beta-Si3N4 (space group P63/m), Ge on N's site, charge -2, spin 1/2, on the N site with 3 Si at a mean 1.74 Å, about Cs symmetry, nucleus: N with 3 Si at 1.72 to 1.76 Å, 3.09 Å from the atom with the most spin by PBEsol on HSE06 geometries (remark: this charge is never the stable one) => isotropic ¹⁴N hyperfine coupling a 26.5 MHz, axial ¹⁴N hyperfine coupling b (A∥ = a + 2b) 1.63 MHz, quadrupole coupling eQVzz/h of ¹⁴N -2.13 MHz, net spin on the atom (in its Voronoi cell) 0.055 electrons
GaN, H in an interstitial position, charge 0, spin 1/2, about C3v symmetry, nucleus: N with 4 Ga at 1.94 to 1.98 Å and 1 H at 2.14 Å, 2.14 Å from the atom with the most spin, mean of 3 alike by r²SCAN on HSE06 geometries (remark: this charge is never the stable one; in a test radical the isotropic part was over 25% off the all-electron value) => isotropic ¹⁴N hyperfine coupling a 19.7 MHz, axial ¹⁴N hyperfine coupling b (A∥ = a + 2b) 3.37 MHz
AlN, native N interstitial, charge 0, spin 1/2, about Cs symmetry, nucleus: N with 1 N at 1.36 Å and 3 Al at 1.84 to 2.23 Å, part of the defect, 1.36 Å from the atom with the most spin by DD-PBE0 on HSE06 geometries => isotropic ¹⁴N hyperfine coupling a 4.10 MHz, axial ¹⁴N hyperfine coupling b (A∥ = a + 2b) 13.5 MHz, quadrupole coupling eQVzz/h of ¹⁴N -4.23 MHz, net spin on the atom (in its Voronoi cell) 0.217 electrons